[time-dependent r2SCAN] MoRe2B6 (R-3m): main EELS peak energy (TDDFT) = 26.8 eV